First-principles data

| Formula | Space group | Case | Theory | Remark | Result |
|---|---|---|---|---|---|
| trigonal In6Al2As7Sb | P3m1 | point defect Ge_As (site 4 of 7), 14.3% Ge | DFT (PBEsol) | doubtful | net spin magnetization integrated over the cell 0.108 μ_B; maximum local spin moment 0.031 μ_B |
| trigonal Bi4As2S3 | P-3m1 | neutral point defect As_S (6-fold site), 36-atom cell | HSE06+D3(BJ) | - | calculated largest spacing between adjacent energy levels near the Fermi level 0.795 eV; calculated E_gap (HOMO-LUMO) 0.000 eV |
| orthorhombic In7P6As | Imm2 | point defect Si_In (site 3 of 4), 1 in 14 | DFT (PBEsol) | - | calculated largest spacing between adjacent energy levels near the Fermi level 0.401 eV; calculated E_gap (HOMO-LUMO) 0.000 eV |
| HfZrBiSb | - | thin (11-20)-oriented layer, about 10 Å thick, with Pb for the outermost Bi | HSE06 hybrid DFT | - | calculated electronic band gap 0.0 eV |
| monoclinic CsAuI4O12 | C2 | neutral point defect Va_O (site 4 of 6), 36-atom cell | DFT (PBEsol) | - | mean radial shift ⟨Δr⟩ of the defect's first neighbours (negative if inward) -0.044 angstrom; max. displacement of host atoms 0.510 angstrom |
| orthorhombic HfGa2(100) surface | Cmmm | 7.9 Å film | r2SCAN meta-GGA | - | density of states within about 0.2 eV of the Fermi energy 0.512 states/eV per atom |
| wolframite InNbO4(001) surface | - | 7.7 Å film | optB86b-vdW | - | calculated lowest direct band-gap energy E_dir 2.707 eV |
| trigonal CdZn3S3Te | P3m1 | point defect Cu_Cd (next to 1 S and 3 Te), 1 in 6 | HSE06 hybrid DFT | doubtful: it includes the strain energy of another functional's geometry | ΔE_sub -0.1 eV |
| orthorhombic Mg2Ir3Zn3(010) surface | Amm2 | 11.8 Å film | HSE06 hybrid DFT | doubtful: it includes the strain energy of another functional's geometry | surface energy γ 1.5 J m⁻² |
| tetragonal HfRuPtSi2 | I-4m2 | - | r2SCAN meta-GGA | - | lattice parameter along the a axis 3.945 angstrom; cell parameter along the c axis 9.878 angstrom |
| monoclinic Ti5O2(001) surface | C2/c | 10.7 Å film | DFT (PBEsol) | - | WF 3.1 eV |
| tetragonal Ti5Ga11 | P4mm | point defect Cd_Ga (site 7 of 7), 4.55% Cd | DFT (PBEsol) | - | density of states within about 0.4 eV of the Fermi energy 0.421 states/eV per atom |